Task: estimate the derived from HSE06, and from the study of self-trapping (r2SCAN+rVV10, with the carrier's self-interaction removed), with any spin-orbit correction result for Cs<sub>6</sub>SbTe<sub>5</sub>O<sub>11</sub>F<sub>7</sub> in P-1, #2.
Answer: calculated bandgap with any SOC correction, minus the depth of the hole polaron level 1.82 eV